First-principles data

Q: What does DD-PBE0 on HSE06 geometries give for Ag on C's site in C (Fd-3m) (charge -2, spin 1/2, about Cs symmetry, nucleus: Ag with 12 C at 1.90 to 2.59 Å, part of the defect, 1.91 Å from the atom with the most spin) (remark: transition-metal guests' couplings missed their lab check; the orbital term is left out, and may be large)?
A: The anisotropic ¹⁰⁷Ag hyperfine constant b (A∥ = a + 2b) is -37.8 MHz.